First-principles data

Sr3Au4Ga4 [#71] by DFT (r2SCAN) -> volume 23.7 Å^3/atom
Nb4ZnSi [P4/mcc] by DFT (r2SCAN) -> total magnetic moment per atom 0.00 μB/atom
(10-12) MoRu3 surface [#187] by DFT (LDA) -> surface formation energy 3.33 J/m^2
Na3GeTaSi3O12 [#9] by hybrid DFT (HSE06) -> total magnetic moment per atom 0.00 μB/atom
W3MoSe8 [#187], Ge_Se center by the study of a defect (r2SCAN+rVV10, against HSE06's band edges) -> defect formation energy for a midgap Fermi level, minimized over the allowed atomic chemical potentials 1.67 eV
(001) Au2SiTeS2 surface [#69] by the study of adsorption in HSE06 (starting from r2SCAN+rVV10's structures) -> HSE06 adsorption energy of CO 0.07 eV
ScAu2 [I4/mmm] by r2SCAN+rVV10 -> total magnetic moment per atom 0.00 μB/atom
Ag24TaSb7S32 [Cm] by r2SCANh -> enthalpy of formation -0.26 eV per atom
(001) Mn5B3 surface [#140] by DFT (r2SCAN) -> work function φ 4.60 eV
(010) C49 ZrSi2 surface by RPA, on RPBE's structures -> CO adsorption energy E_ads calculated within the random-phase approximation (RPA) -0.56 eV
TbRhGe [#62] by DFT (r2SCAN) -> enthalpy of formation -1.06 eV per atom
Bi3B5O12 [#62] by r2SCAN+rVV10 -> rigidity modulus 37 GPa, Young's modulus of elasticity 95 GPa
Cd4ZnS5 [#160], P_S center by r2SCAN, against HSE06's band edges -> EC − ED 1.36 eV, energy separation between the deepest defect level and the nearest band edge 0.84 eV, acceptor level above the VBM 0.84 eV, defect capture barrier Eb (classical) 0.60 eV, peak position of the acceptor luminescence band 0.97 eV
Ca2Ga2GeO7 [P21] by r2SCAN, of the electrons alone, at long wavelengths -> refractive index anisotropy (Δn) 0.012, RI 1.775
SrCu2SiSe4 [I222] by r2SCANh -> total magnetic moment per atom 0.00 μB/atom
HfTa5N6 [#189] by DFT (r2SCAN) -> volumetric mass density 14.03 g/cm³, ΔE vs. competing phases 37 meV/atom, atomization energy per atom 7.65 eV per atom, density of states at the Fermi energy 0.15 per eV per atom
β-CdP2 [P43212], interstitial Ne by DFT (r2SCAN) -> E_bind (single Ne interstitial) -0.73 eV, relaxation volume Ω_rel of an interstitial neon atom 7.0 Å³, total magnetic moment of the cell with one extra Ne atom relative to the pristine cell 0.00 Bohr magnetons
BaTe3 [#113] by DFT (r2SCAN) -> volumetric mass density 5.96 g/cm³, ΔE vs. competing phases 6 meV/atom, atomization energy per atom 3.28 eV per atom
(010) Ca5Al2Si3O14 surface [#15] by DFT (r2SCAN) -> surface formation energy 1.28 J/m^2
Gd2ZrO5 [#63] by DFT (r2SCAN) -> K0 145 GPa
CrAu3 [Pm-3m] by DFT (r2SCAN) -> highest magnetic moment on any atom 3.94 Bohr magnetons, saturation magnetization 0.78 T, spin polarization ratio at the Fermi energy (absolute value) 21 %, E(lowest non-FM order) − E(FM) 61 meV per magnetic atom
(211) Nb4V2Si5 surface [#72] by DFT (r2SCAN) -> work function φ 4.04 eV
MoSi [#129] by DFT-PBEsol -> rigidity modulus 155 GPa, Young's modulus of elasticity 383 GPa
CaRh6GeAs3 [P-6m2] by DFT (r2SCAN) -> volume 15.5 Å^3/atom
(112) Ti5In2 surface [#12] by DFT (r2SCAN) -> work function φ 4.35 eV
CuHg2AlSe4 [#82], Cu_i center by the study of a defect (r2SCAN, against HSE06's band edges) -> defect formation energy for a midgap Fermi level, minimized over the allowed atomic chemical potentials 0.56 eV, interstitial E_f at EF = Eg/2 (elemental chemical potential) 0.56 eV
Bi2O2Se [#139] by hybrid DFT (HSE06) -> calculated energy gap 1.15 eV
ZnBeO2 [#33] by DFT (r2SCAN) -> volume 9.0 Å^3/atom
La4AsTe3 [Cmmm], (201) surface by DFT (r2SCAN) -> work function φ 2.74 eV
tetragonal spinel LiZnNbO4 by r2SCAN+rVV10 -> K0 128 GPa
L11 PtCu, V_Cu^{0} center by r2SCAN with the RPA's correction -> Cu vacancy formation energy with RPA correction 1.23 eV
(10-14) ZrTiN2 surface [#166] by DFT (r2SCAN) (remark: on (10−14), O next to Zr, H to N and Zr) -> dissociation barrier of adsorbed H2O (r2SCAN) 0.18 eV, r²SCAN transition state energy for dissociative chemisorption of H2O -0.527 eV